Computed values

Cr1 O12 Te1 W2 [P1]; hybrid DFT (HSE06); unit-cell parameter a: 5.136 Å; b-axis length: 5.285 Å; lattice constant c: 7.341 Å